* Hf$_{4}$InGe$_{7}$ [I$\bar{4}$m2]: r²SCAN imaginary dielectric function ε$_{2}$ (interband only) at 0.5 eV 48, imaginary dielectric function ε$_{2}$ (interband only) at 0.75 eV 45, imaginary dielectric function ε$_{2}$ (interband only) at 1 eV 41, imaginary dielectric function ε$_{2}$ (interband only) at 1.25 eV 36, imaginary dielectric function ε$_{2}$ (interband only) at 1.5 eV 34, imaginary dielectric function ε$_{2}$ (interband only) at 2 eV 30